Computed values

monoclinic RuNiGe2(001) surface in No. 11, 6.3 Å thick film by PBE (remark: doubtful: it includes the strain energy of another functional's geometry) → surface energy 1.53 J/m²
orthorhombic Ta2O5(010) surface in No. 65, 13.1 Å thick film by MACE-MPA-0 (machine-learned potential) → surface energy 0.69 J/m²